DFT results

formula & system & theory & remark & z_max(molecules) − z_max(uncoated surface), excluding H atoms [Å] \\
\hline
(111) face of bare copper & ordered monolayer of the phosphonic acid C6H7O3P (R-PO(OH)2 → RPO3H* + ½ H2, R = phenyl), areal density 4.55 nm⁻², 2-molecule supercell & rev-vdW-DF2 & this kind of calculation missed its lab check & 6.8 \\
α-Al2O3 (surface orientation (0001), no adsorbates) & ordered monolayer of the sulfonic acid C6H6O3S (R-SO3H → RSO3* + H*, R = phenyl, H* on a surface anion), areal density 5.11 nm⁻², 2-molecule supercell & rev-vdW-DF2 & this kind of calculation missed its lab check; includes a rearrangement of the surface & 7.1 \\
bare Co(0001) & ordered monolayer of the sulfonic acid C8H18O3S (R-SO3H → RSO3* + ½ H2, R = octyl), 4.76 molecules per nm², 1 per cell & rev-vdW-DF2 & this kind of calculation missed its lab check & 11.5 \\
(110) face of bare tungsten & ordered monolayer of the phosphonic acid C4H11O3P (R-PO(OH)2 → RPO3* + H2, R = butyl), areal density 4.72 nm⁻², 1-molecule supercell & rev-vdW-DF2 & this kind of calculation missed its lab check & 7.2 \\
bare Ru(0001) & ordered monolayer of the phosphonic acid C12H11O3P (R-PO(OH)2 → RPO3H* + ½ H2, R = biphenyl-4-yl), 4.54 molecules per nm², 2 per cell & rev-vdW-DF2 & this kind of calculation missed its lab check & 11.5 \\
bare Ir(111) & ordered monolayer of the phosphonic acid C12H27O3P (R-PO(OH)2 → RPO3H* + ½ H2, R = dodecyl), 3.93 molecules per nm², 1 per cell & rev-vdW-DF2 & this kind of calculation missed its lab check & 13.3 \\
bare Cu2O(111) & ordered monolayer of the thiol C4H10S (R-SH → RS* + H*, R = butyl, H* on a surface anion), 4.84 molecules per nm², 3 per cell & rev-vdW-DF2 & this kind of calculation missed its lab check; a non-stoichiometric surface may be more stable; the molecules pull a cation off the surface, and may etch it & 6.1 \\
bare TiN(100) & ordered monolayer of the phosphonic acid C8H19O3P (R-PO(OH)2 → RPO3* + H2, R = octyl), 3.2 molecules per nm², 2 per cell & rev-vdW-DF2 & this kind of calculation missed its lab check & 9.2 \\
bare rutile TiO2(110) & ordered monolayer of the thiol C18H38S (R-SH → RS* + H*, R = octadecyl, H* on a surface anion), areal density 3.49 nm⁻², 2-molecule supercell & rev-vdW-DF2 & this kind of calculation missed its lab check; sensitive to the slab's thickness; protons moved, so the layer isn't quite the equation's product & 14.7 \\
adsorbate-free monoclinic HfO2(-111) surface & ordered monolayer of the amine C6H7N (R-NH2 → RNH2*, R = phenyl), areal density 2.29 nm⁻², 1-molecule supercell & rev-vdW-DF2 & this kind of calculation missed its lab check & 3.1 \\
(110) face of bare molybdenum & ordered monolayer of the phosphonic acid C12H27O3P (R-PO(OH)2 → RPO3* + H2, R = dodecyl), areal density 4.77 nm⁻², 1-molecule supercell & rev-vdW-DF2 & this kind of calculation missed its lab check & 15.7 \\
(111) face of bare gold & ordered monolayer of the carboxylic acid C9H18O2 (R-COOH → RCOO* + ½ H2, R = octyl), areal density 5.49 nm⁻², 2-molecule supercell & rev-vdW-DF2 & this kind of calculation missed its lab check; without the herringbone reconstruction & 11.6 \\
bare monoclinic ZrO2(-111) & ordered monolayer of the sulfonic acid C12H26O3S (R-SO3H → RSO3* + H*, R = dodecyl, H* on a surface anion), 2.25 molecules per nm², 1 per cell & rev-vdW-DF2 & this kind of calculation missed its lab check & 8.0 \\
α-quartz SiO2(0001) with 9.7 geminal silanols per nm² & ordered monolayer of the silanetriol C11H26O4Si (O-H* + R-Si(OH)3 → O-Si(OH)2R* + H2O, R = 11-hydroxyundecyl), 3.25 molecules per nm², 2 per cell & rev-vdW-DF2 & this kind of calculation missed its lab check; the silanes aren't cross-linked; includes a rearrangement of the surface & 11.2 \\
H-passivated Si(111) surface with one H per top-layer Si & ordered monolayer of the alkyne C6H10 (Si-H* + R-C≡CH → Si-CH=CHR*, R = butyl), areal density 3.13 nm⁻², 2-molecule supercell & rev-vdW-DF2 & this kind of calculation missed its lab check & 5.2 \\
adsorbate-free monoclinic WO3(001) surface & ordered monolayer of the phosphonic acid C4H11O3P (R-PO(OH)2 → RPO3H* + H*, R = butyl, H* on a surface anion), areal density 1.84 nm⁻², 1-molecule supercell & rev-vdW-DF2 & this kind of calculation missed its lab check; protons moved, so the layer isn't quite the equation's product & 2.1 \\